DFT results

According to WC, ordered Sn₀.₅Ge₀.₅Pb₂ (Cm, monoclinic) (-2% uniaxial strain along [010]) has a density of states within about 0.2 eV of the Fermi level of 0.223 states/eV per atom.